Calculated properties

| formula | space group | system | method | remark | result |
|---|---|---|---|---|---|
| α-cristobalite SiO2(101) with 4.9 single silanols per nm² | - | reaction O-H* + SnI4 → O-SnI3* + HI (first ligand exchange), 1.63 nm² cell | HSE06-D3(BJ)//r2SCAN+rVV10 | not checked against measurements | adsorption energy before reaction (negative if bound) -0.97 eV; reaction energy (from the separated reactants to the separated products) 0.32 eV; reaction energy (from the separated reactants to the adsorbed products, before desorption) -0.14 eV; desorption energy of the gaseous product 0.46 eV |
| rhombohedral InGaZnO4 (R3m) with P substituting for 11.1% of the Ga (1.4×10²¹ dopants per cm³) | - | layered Ga/Zn ordering, periodically repeated neutral impurities of C_s symmetry, r2SCAN lattice of the pure host crystal, spin-orbit coupling not included | r2SCAN | the same calculation in HSE06 missed its lab check; another form is close in energy, and other methods may prefer it | computed change in the band gap on doping (between the host-like band edges) -0.084 eV |
| GaAs | F-43m | in shear on (111) along [1-10], other stresses relaxed | r2SCAN | - | shear modulus (at small strain) 39 GPa |
| a-InGaZnO (In:Ga:Zn = 5:1:6) | - | Zn atom (bonded to 4 O; 3.32 Å from the defect) (the lower in coupling of 2 such) at an O vacancy holding one H (charge -1; as H on metal; the missing O was bonded to 2 In and 1 Ga; nearest metals Ga at 1.6 Å, In at 1.7 Å, In at 2.4 Å, Zn at 3.3 Å and Zn at 3.7 Å) | LAK on r2SCAN geometries | such values missed their lab check; a learned potential made the glass; it may ionize in a larger cell; metals trap two of the electrons, and in HSE06 such forms are almost never as stable as charge +1 | quadrupole coupling C_Q of ⁶⁷Zn 23.6 MHz |
| a shorted capacitor of wurtzite Zn0.67Mg0.33O (0001) between W(110) electrodes | - | 8 cation planes thick, ordered alloy with zigzag chains of the rarer cation, bcc W strained to fit the film, single domain | r2SCAN+rVV10 | not checked against measurements | lower principal strain of the electrode to fit the film (positive if tensile) -5.7 %; higher principal strain of the electrode to fit the film (positive if tensile) 2.7 % |
| the aqueous cleavage of the Ge-Ge bond of GeH(OH)2-GeH3 (a cluster model of germanium) by water (helped by NH3) | - | 3 further explicit waters, etchant at 1 mol/L, associative path | LC-ωPBE-D3(BJ)/SMD//B3LYP-D4 | this method missed its lab check; in ωB97M-V/SMD it lies below a neighboring minimum, so is no barrier from that side | Gibbs energy of the first transition state relative to the separated reactants (Ge-O forms and H transfer, 25 °C) 55.4 kJ/mol |
| (110) surface of aluminum, initially bare, with 13.3 chlorine atoms added per square nanometer | - | recoil ejection of AlCl from the surface, kick along the outward normal to the group fragment of 1 Al and 1 Cl as a whole with ligands that it shared with its neighbours, which has 6 Al-Al and 1 Cl-Al bonds to the surface and whose Al lies 5.69 Å below the highest atom, 0.90 nm² cell at 0 K | r2SCAN | this method missed its lab check on differences between elements' cohesive energies | frozen-atom removal energy (to take neutral fragment of 1 Al and 1 Cl far away with every atom frozen) 4.10 eV |
| Si0.5Ge0.5(100)-(2×1), with one Cl on each dimer atom | - | etch step (*Si)GeCl3 → *SiCl + GeCl2(g) (GeCl2 leaving; once the site has reacted with 2 Cl2), at the Ge that starts bonded to Cl at 2.18, Cl at 2.18, Cl at 2.20, Cl at 2.77 and Si at 2.53 Å, whose 2.18 Å bond breaks, whose 2.53 Å bond breaks, 1.22 nm² cell | RPBE//r2SCAN+rVV10 | r2SCAN+rVV10 missed its lab check on desorption; includes the strain of a crowded layer; may include the relief of strain in an etched pit; one random arrangement of the alloy; other bonds change too | reaction energy (to the separated products) -2.17 eV; desorption energy of the gaseous product -0.57 eV |